LC-ωPBE-D3(BJ)/SMD//B3LYP-D4 predicts that cleavage of the Si–O bond in Si(CH3)(OH)2-OSiH3, a molecular model of low-k organosilicate glass, by aqueous HF (extra explicit waters: 6, etchant: 1 M, mechanism: associative) (remark: this method missed its lab check; the change with temperature is unreliable) has a log10 of the reaction rate per bond in 1/s from the Eyring equation at 80 °C with 1 M etchant of 1.5.

r2SCAN-D4/SMD//B3LYP-D4 gives the aqueous-phase hydrolysis of the Zr-O linkage by H3O⁺ in the ZrF3-OZr(OH)3 cluster representing ZrO2 (microsolvated by 3 additional H2O, c(etchant) = 1 mol/L, bond hydrolysis) (remark: this method missed its lab check; the change with temperature is unreliable; the metal has fewer neighbors than in many solids, so may react far more easily than its film; the metal may hold too few waters; ωB97M-V's barriers on metals are below measured ones; forms with a further bridge, which can be much lower, were left out) a log10 of the reaction rate per bond in 1/s from the Eyring equation at 80 °C with 1 M etchant of 4.5 and a log10 of the reaction rate per bond in 1/s from the Eyring equation at 160 °C with 1 M etchant of 6.1.

PBE0-D3(BJ)/SMD//B3LYP-D4 gives the reaction of H2O2 with GeH(SiH3)2–OH (model compound for SiGe) in water that cleaves the Ge–O linkage but not the reagent's O–O bond (extra explicit H2O: 3, etchant: 1 mol/L, pathway: direct, no adduct) (remark: this method missed its lab check; the change with temperature is unreliable) a log10 of the reaction rate per bond in 1/s from the Eyring equation at 80 °C with 1 M etchant of -0.8.

DLPNO-CCSD(T)/CBS//B3LYP-D4 plus ωB97M-V/SMD solvation predicts that the cleavage of the Si–H bond in Si(SiH3)3-H (Si cluster model) by aqueous OH⁻ (extra explicit waters: 4, etchant: 1 M, mechanism: associative) (remark: this method missed its lab check; the change with temperature is unreliable) has a log10 of the reaction rate per bond in 1/s from the Eyring equation at 80 °C with 1 M etchant of -1.8.

r2SCAN-D4/SMD//B3LYP-D4 gives the aqueous cleavage of the Ge-O bond of GeH(GeH3)2-OH (a cluster model of germanium) by OH⁻ (extra explicit waters: 3, etchant: 1 M, mechanism: associative) (remark: this method missed its lab check; the change with temperature is unreliable) a log10 of the reaction rate per bond in 1/s from the Eyring equation at 80 °C with 1 M etchant of 6.5.

PBE0-D3(BJ)/SMD//B3LYP-D4 predicts that the H3PO4-aided aqueous reaction of water with the SiGe model cluster SiH(GeH3)2-OH that breaks the Si–O bond (extra explicit waters: 3, etchant: 1 M, mechanism: associative) (remark: this method missed its lab check; the change with temperature is unreliable) has a log10 of the reaction rate per bond in 1/s from the Eyring equation at 80 °C with 1 M etchant of 1.0 and a log10 of the reaction rate per bond in 1/s from the Eyring equation at 160 °C with 1 M etchant of 1.3.

PBE0-D3(BJ)/SMD//B3LYP-D4 predicts that the aqueous cleavage of the Si-O bond of Si(OH)3-OC2H5 (a cluster model of deposited SiO2) by water (helped by H3PO4) (3 further explicit waters, etchant at 1 mol/L, associative path) (remark: this method missed its lab check; the change with temperature is unreliable) has a log10 of the reaction rate per bond in 1/s from the Eyring equation at 80 °C with 1 M etchant of 1.1 and a log10 of the reaction rate per bond in 1/s from the Eyring equation at 160 °C with 1 M etchant of 1.2.

LC-ωPBE-D3(BJ)/SMD//B3LYP-D4 predicts that the aqueous cleavage of the Si-Ge bond of Si(OH)-Ge at a corner of a ten-atom cage cut from silicon and capped with H, as on a (111) face, with Si elsewhere (a cluster model of SiGe) by HF2⁻ (extra explicit waters: 3, etchant: 1 M, mechanism: associative) (remark: this method missed its lab check; the change with temperature is unreliable; rough, as its top isn't a saddle; ωB97M-V's barriers for Ge and SiGe are far above those from measured etch rates) has a log10 of the reaction rate per bond in 1/s from the Eyring equation at 80 °C with 1 M etchant of -1.4.

PBE0-D3(BJ)/SMD//B3LYP-D4 predicts that the aqueous-phase hydrolysis of the Zr-O linkage by H3O⁺ in the Zr(OH)F2-OZr(OH)3 cluster representing ZrO2 (microsolvated by 3 additional H2O, c(etchant) = 1 mol/L, bond hydrolysis) (remark: this method missed its lab check; the change with temperature is unreliable; the metal has fewer neighbors than in many solids, so may react far more easily than its film; the metal may hold too few waters; ωB97M-V's barriers on metals are below measured ones; forms with a further bridge, which can be much lower, were left out) has a log10 of the reaction rate per bond in 1/s from the Eyring equation at 80 °C with 1 M etchant of 5.3 and a log10 of the reaction rate per bond in 1/s from the Eyring equation at 160 °C with 1 M etchant of 6.7.

ωB97M-V/C-PCM//B3LYP-D4 predicts that the wet-etch step cleaving the Ge-H bond of Ge(GeH3)3-H (Ge cluster model) with OH⁻ and N(CH3)4⁺ in water (direct reaction with 1 M pre-associated etchant without forming an adduct, 3 extra explicit solvent waters) (remark: this method missed its lab check; the change with temperature is unreliable; ωB97M-V's barriers for Ge and SiGe are far above those from measured etch rates) has a log10(k_Eyring/s⁻¹) per bond at 80 °C with 1 mol/L pre-associated etchant of -6.3.

PBE0-D3(BJ)/SMD//B3LYP-D4 predicts that the hydrolysis of the Si–H bond of the silicon cluster model Si(SiH3)3-H in water (associative mechanism, in pure water, 4 extra water molecules treated explicitly) (remark: this method missed its lab check; the change with temperature is unreliable) has a log10 of the pseudo-first-order Eyring rate constant per bond in s⁻¹ at 80 °C in pure water of -6.3 and a log10 of the pseudo-first-order Eyring rate constant per bond in s⁻¹ at 160 °C in pure water of -4.5.

LC-ωPBE-D3(BJ)/SMD//B3LYP-D4 gives aqueous-phase scission of the silicon–oxygen bond in Si(OSiH3)(OH)2-OSiH3 (a molecular model for SiO2) by the F⁻ ion (extra explicit waters: 2, etchant: 1 M, mechanism: associative) (remark: this method missed its lab check; the change with temperature is unreliable) a log10 of the reaction rate per bond in 1/s from the Eyring equation at 80 °C with 1 M etchant of 2.1.

PBE0-D3(BJ)/SMD//B3LYP-D4 gives the silicon nitride wet-etch step in which aqueous HF with HCl breaks the Si-N bond of the model cluster Si(NH2)F2-N(SiH3)2 (1 M pre-complexed etchant, +3 explicit H2O, associative route) (remark: this method missed its lab check; the change with temperature is unreliable; a structure keeps a stray imaginary mode; probably overstates the barrier, as another protonated group would leave first; ωB97M-V's Si-N barriers are far below those from measured etch rates) a log10(k_Eyring/s⁻¹) per bond at 80 °C with 1 mol/L pre-associated etchant of 8.4.

ωB97M-V/C-PCM//B3LYP-D4 gives the aqueous cleavage of the Ge-O bond of GeH3-OH by HF with H3O⁺ (3 further explicit waters, etchant at 1 mol/L, its parts already together, associative path) (remark: this method missed its lab check; the change with temperature is unreliable) a log10(k_Eyring/s⁻¹) per bond at 80 °C with 1 mol/L pre-associated etchant of 10.1.

PBE0-D3(BJ)/SMD//B3LYP-D4 gives Si-Br acid hydrolysis of Si(SiH3)3-Br with H3O⁺ (halogen-etched Si cluster model, aqueous) (extra explicit waters: 4, etchant: 1 M, mechanism: associative) (remark: this method missed its lab check; the change with temperature is unreliable; rough, as its top isn't a saddle; probably too high, as the hydronium must stay beside the bond) a log10 of the reaction rate per bond in 1/s from the Eyring equation at 80 °C with 1 M etchant of 3.7 and a log10 of the reaction rate per bond in 1/s from the Eyring equation at 160 °C with 1 M etchant of 3.6.

r2SCAN-D4/SMD//B3LYP-D4 gives HF attack on a SiF3-OSiH3 cluster representing SiO2 with Si–O bond rupture in aqueous medium (no additional explicit H2O molecules, 1 mol/L etchant, associative route) (remark: this method missed its lab check; the change with temperature is unreliable) a log10 of the reaction rate per bond in 1/s from the Eyring equation at 80 °C with 1 M etchant of -1.8.